First-principles data

Task: estimate the PBEsol+DMFT result for Si(As) in La2Pd2PAsO2 (P4mm) (1 in 4).
Answer: maximum dynamically screened moment of a d shell in the paramagnetic state 0.022 μB and maximum equal-time d-shell moment 0.806 μB

Q: What does HSE06 give for Pt5Au4 (I4/mmm)?
A: The density of electronic states g(E) within roughly 0.4 eV on either side of the Fermi level is 0.596 states/eV per atom.

Q: What does PBEsol give for DyNi2P2 (I4/mmm)?
A: The atomic volume is 13.6 Å3/atom.

Q: What does BEEF-vdW give for Ti5MnPt6 (Immm)?
A: The density of electronic states g(E) within roughly 0.4 eV on either side of the Fermi level is 0.954 states/eV per atom, the spin polarization around the Fermi energy is -8.11 % and the largest single-site spin moment (m_max) is 3.467 μB.

Q: What does r2SCAN give for Cs2RbTaS2Se2 (Fmm2)?
A: The average distance between Cs and its 6 nearest neighbours is 3.618 Å.

Q: What does r2SCAN give for NiPtAl4 (P4/mmm)?
A: The density of electronic states g(E) within roughly 0.4 eV on either side of the Fermi level is 0.402 states/eV per atom.

Q: What does r2SCAN+rVV10 give for Mn(V) (site 3 of 3) in VWN2 (P3m1) (1 in 12)?
A: The density of electronic states g(E) within roughly 0.4 eV on either side of the Fermi level is 0.413 states/eV per atom, the spin polarization around the Fermi energy is 1.12 %, the net spin magnetization integrated over the cell is 2.468 μB and the largest single-site spin moment (m_max) is 3.380 μB.

Q: What does MS-PBEl give for NiAl2Ru2 (P4/m)?
A: The E_f is -0.55 eV atom⁻¹.

Q: What does HSE06 give for the (0001) surface of Fe4CoGa2 (R-3m) (11.6 Å film) (remark: doubtful)?
A: The workfunction is 3.92 eV.

Task: estimate the r2SCAN result for C(N) (site 6 of 8) in Zn3Al2Si3N8 (Pm) (1 in 16).
Answer: substitution energy 1.22 eV

Q: What does r2SCAN give for Ni(Co) in ZrCo4Pd (F-43m) (1 in 16)?
A: The lattice constant a is 6.801 Å, the ⟨dNN⟩ (dopant site, 6-fold coordination) is 2.433 Å and the relative change in volume per atom is -0.041 %.

Task: estimate the PBEsol result for Ca2CdAuZn4 (Pm).
Answer: atomic volume 19.5 Å3/atom

Task: estimate the PBEsol result for Co2TiSnO6 (R3).
Answer: density of electronic states g(E) within roughly 0.4 eV on either side of the Fermi level 0.545 states/eV per atom, spin polarization around the Fermi energy -98.47 %, largest single-site spin moment (m_max) 2.512 μB and mixing energy relative to CoTiO3 and CoSnO3 in the R-3 structure 29.16 meV atom⁻¹

Task: estimate the r2SCAN result for HfSe2 (Pca21).
Answer: reciprocal of the direction-averaged inverse hole effective mass 0.290 m_e

Task: estimate the PBEsol result for a two-dimensional structure of U4O8BrCl3.
Answer: ⟨dNN⟩ 2.268 Å, z_max − z_min of the atomic positions 7.286 Å, lattice constant a 7.866 Å, length of lattice vector b 8.222 Å, average distance between Br and its 3 nearest neighbours 2.950 Å and average distance between Cl and its 3 nearest neighbours 2.804 Å

Q: What does PBEsol give for the (100) face of PtZn3 (I4/mmm) (3.7 Å film) (remark: doubtful)?
A: The workfunction is 3.59 eV.

Task: estimate the PET-OMat-S (machine-learned potential) result for the (100) face of YGeS (I4/mmm) (5.6 Å film).
Answer: surface energy γ 0.97 J/m2

Q: What does HSE06 give for the (100) face of Ca2CdBi2 (Cmc21) (7.1 Å film)?
A: The conduction band minimum below the vacuum level is 3.73 eV.

Q: What does PBEsol give for Si(Au)^{0} in BaAu2SiSe4 (I222) (32-atom cell, from the pure elements)?
A: The formation energy is 1.50 eV.

Q: What does r2SCAN+SOC give for the (11-20) face of TiTaAlN (P-6m2) (7.5 Å film) (remark: doubtful: it includes the strain energy of another functional's geometry)?
A: The surface energy γ is 2.42 J/m2.

Q: What does optB88-vdW give for the (11-20) face of Sr2AuN (R3m) (3.8 Å film)?
A: The conduction band minimum below the vacuum level is 1.43 eV.

Q: What does HSE06 give for Sr2Ca2Zn3 (R-3m) (remark: doubtful: it includes the strain energy of another functional's geometry)?
A: The E_f is -0.10 eV atom⁻¹.

Task: estimate the PBEsol+SOC result for the (100) surface of Fe2Pt2PdNi2 (C2/m) (8.1 Å film).
Answer: magnetization M 1.22 μ_B/atom

Task: estimate the r2SCAN result for LaRhSn2 (R-3m).
Answer: lattice constant a 4.496 Å and c lattice constant 16.85 Å